The etch step (*NH)2(*O)SiF + HF(g) + NH3(g) → (*NH)2SiF2 + *OH + NH3(g) (HF breaking the Si-O back bond, with NH3 as the proton's relay; NH in place of two of the site's O neighbours) on α-cristobalite SiO2(101) with 4.9 single silanols per nm² (1.63 nm² cell) was studied in HSE06-D3(BJ)//r2SCAN+rVV10 (remark: not checked against measurements), where its overall reaction energy (isolated reactants to isolated products) equals 0.12 eV and its E(separated products) − E(separated reactants) at the best site found equals -0.10 eV.

the step H₂O* + F* → HF* + OH* on Mo(321) with a preadsorbed F coverage of 10.8 nm⁻² (1.11 nm² surface supercell) was studied in optB88-vdW//rev-vdW-DF2 (remark: not checked against measurements), where its energy change of the surface reaction, each species adsorbed on its own equals -0.07 eV.

Within optB88-vdW//rev-vdW-DF2, the reaction Zr(CH3O)(MeCp)2(CH3)* → Zr(cyclo[C(CH3)CHCCHCH])(CH3O)(MeCp)(CH3)* + H* on Al-terminated D023-ZrAl3(110) (remark: this method puts whole depositions too far uphill) is found to have an energy change of the surface reaction, each species adsorbed on its own of -0.39 eV.

Within RPBE//r2SCAN+rVV10, the reaction Cl* + AlMe2* → AlMe2Cl (ligand's removal by a reducing agent's fragment; following AlMe2Cl → AlMe2* + Cl*; the grafted Al is bonded to three Cu of the surface) on bare Cu(111) surface (surface cell area 0.88 nm²) (remark: not checked against measurements) is found to have a net reaction energy to the desorbed, separated products of -0.30 eV, a pre-desorption reaction energy (to adsorbed products) of -0.21 eV and a product desorption energy of -0.08 eV.

Within RPBE//rev-vdW-DF2, the reaction AlH2(Me-amd)* → AlH2* + Me-amd* on Al/Cu-terminated θ-CuAl2(101) (Me-amd: N,N'-dimethylacetamidinate) (remark: this method puts whole depositions too far uphill) is found to have an energy change of the surface reaction, each species adsorbed on its own of 0.08 eV.

Within optB88-vdW//rev-vdW-DF2, the reaction Ir(CH2CHCHCH2)(Cp)* → Ir(Cp)* + CH2CHCHCH2* on Ir(100) (remark: this method puts whole depositions too far uphill) is found to have an energy change of the surface reaction, each species adsorbed on its own of -4.33 eV.

Within r2SCAN+rVV10//rev-vdW-DF2, the loss of CH₃ from adsorbed Al(acac)(CH₃), giving Al(acac)* and CH₃*, on Rh(100) (acac: acetylacetonate) (remark: this method puts whole depositions too far uphill) is found to have an energy change of the surface reaction, each species adsorbed on its own of 0.19 eV.

Within r2SCAN+rVV10, the etch step (*Br)(*O)(*OH)2AlBr2 → the surface without it + AlBr3(g) (AlBr3 leaving; once the site has reacted with 3 HBr) on amorphous Al₂O₃ with no adsorbates or capping groups (at the Al that starts bonded to O at 1.86, O at 1.92, O at 1.96, Br at 2.42, Br at 2.60 and Br at 2.65 Å, whose 1.92 Å bond breaks, whose 1.86 Å bond breaks, whose 1.96 Å bond breaks, 1.11 nm² cell) (remark: not checked against measurements; one patch of a glass that a learned potential made) is found to have a rxn energy (to sep. products) of 2.74 eV.

The ligand transfer F* + BCl3 → Cl* + BFCl2, which hands Cl to the added Zn atom (originally bonded to 5 F) on (110) surface of ZnF₂ with one extra ZnF₂ unit (surface unit cell of 1.65 nm²) was studied in ωB97M-V//r2SCAN+rVV10 (remark: not checked against measurements; the product has a lower form), where its overall reaction energy, separated reactants to separated products equals -0.69 eV and its E_des of the gaseous product equals 0.77 eV.

the RuAl(100) surface reaction AlH(CH₃)₂* → Al(CH₃)₂* + H* (Al-terminated slab, 14.9 at./nm² of preadsorbed Al) (1.07 nm² surface supercell) was studied in RPBE//rev-vdW-DF2 (remark: this method puts whole depositions too far uphill; the layer is metastable), where its energy change of the surface reaction, each species adsorbed on its own equals 0.11 eV.

The etch step *RuF4 + *F → RuF5(g) (the Ru is an adatom, and takes F from the terrace) on (101̄0) surface of ruthenium carrying 4.4 F per nm² on the terrace (surface unit cell of 0.92 nm²) was studied in r2SCAN+rVV10 (remark: not checked against measurements; a structure isn't fully relaxed; its electronic state is in doubt; other bonds change too; r2SCAN+rVV10's magnetism here may be an artefact; the open-shell product is less sure), where its energy change of reaction through to fully separated products equals 6.01 eV and its product desorption energy, starting from its lowest-energy adsorption mode found equals 5.48 eV.

the reaction CH2CH* → C2H2* + H* on Si-terminated ZrSi2(021) (axes c < a < b) was studied in optB88-vdW//rev-vdW-DF2 (remark: not checked against measurements), where its energy change of the surface reaction, each species adsorbed on its own equals 0.11 eV.

The reaction SnCl2(g) → SnCl2* (addition to dangling bonds; the Sn atom bridges the two sites) at the two atoms of one dimer (bare Ge and bare Ge) on clean Ge(001)-(2×1) surface (surface cell area 2.56 nm²) was studied in rev-vdW-DF2//r2SCAN+rVV10 (remark: not checked against measurements), where its energy change on going from the separated reactants to the product equals -0.80 eV.

Within r2SCAN+rVV10, the reaction Al-N-H* + AlMe3 → Al-N-AlMe2* + CH4 (next cycle's ligand exchange; following N-H* + AlMe3 → N-AlMe2* + CH4 and then N-AlMe2* + NH3 → N-AlMe(NH2)* + CH4 and then N-AlMe(NH2)* + NH3 → N-Al(NH2)2* + CH4; the grafted Al is bonded to one N and two NH2 of the surface) on (0001) surface of β-Si₃N₄ covered with NH₂ (6.0 nm⁻²) and NH (6.0 nm⁻²) (1.50 nm² surface cell) (remark: not checked against measurements; other bonds change too) is found to have an overall reaction energy ΔE (isolated reactants → isolated products) of -2.31 eV, a relative energy of the adsorbed product state before desorption (separated reactants = 0) of -2.50 eV and a gaseous product desorption energy of 0.19 eV.

The reaction Si-O + HBr → Si-Br + H-O of one molecule with one Si-O bond in amorphous SiOCN with 11 at.% H (Si₄₀O₄₀N₁₈C₁₀H₁₄ model) (attack on Si bonded to 3 O and 1 N, cleaving one typical 1.62 Å bond to O that bridges 2 Si at 120°) was studied in rev-vdW-DF2 on r2SCAN+rVV10 geometries (remark: the same calculation in r2SCAN+rVV10 missed its lab check on reaction energies; the glass is a bond-switching model; the attacked bond doesn't fully break), where its product-state energy with the free molecule plus empty glass as the zero of energy (negative = more stable) equals 1.55 eV.

Within rev-vdW-DF2, *SiH₂ → *SiH + *H on the Co/Si-terminated CoSi₂(110) facet (remark: not checked against measurements) is found to have an energy change of the surface reaction, each species adsorbed on its own of -0.36 eV.